DFT results

## Tb2Ni2In [#65]
r2SCAN results
volume per atom: 20 A^3/atom

## Sc2SiTe4 [#12]
r2SCAN+rVV10 results
r2SCAN-BTE phonon thermal conductivity at room temperature, maximised over all directions: 1.47 W/(m K)